Task: estimate the GGA-PBE result for Cl substituting for O in cubic ReO3 (Pm-3m) (1 in 24) (remark: doubtful: it includes the strain energy of another functional's geometry).
Answer: substitutional energy 3.09 eV

Task: estimate the PBE+D3 result for sodium replacing lithium (Na_{Li}) in Li2O (No. 225) (1-in-16 replacement) (remark: doubtful: it includes the strain energy of another functional's geometry).
Answer: substitutional energy 1.69 eV

Task: estimate the GGA-PBEsol result for arsenic replacing selenium (As_{Se}) in ordered PbS0.5Se0.5 (No. 166) (1-in-7 replacement).
Answer: substitutional energy 1.28 eV

Q: What does MACE-MPA-0 (machine-learned potential) give for carbon replacing nitrogen (C_{N}) in wurtzite BN (1-in-24 replacement)?
A: The substitutional energy is 2.92 eV.

Task: estimate the WC result for zinc replacing gallium (Zn_{Ga}) (site 2 of 2) in YGa2N3 (No. 156) (1-in-8 replacement) (remark: doubtful: it includes the strain energy of another functional's geometry).
Answer: substitutional energy 2.16 eV

Task: estimate the GGA-PBEsol result for lanthanum replacing protactinium (La_{Pa}) in Pa3Sb4 (No. 220) (1-in-12 replacement).
Answer: substitutional energy -1.35 eV

Task: estimate the GGA-PBEsol result for fluorine replacing oxygen (F_{O}) (3-fold site) in γ-HMnO2 (No. 14) (1-in-16 replacement).
Answer: substitutional energy 0.13 eV

Q: What does PET-MAD-S 1.6 (machine-learned potential) give for carbon replacing nitrogen (C_{N}) (next to 1 Al and 5 Sc) in ordered Sc0.75Al0.25N (No. 65) (1-in-16 replacement)?
A: The substitutional energy is 3.95 eV.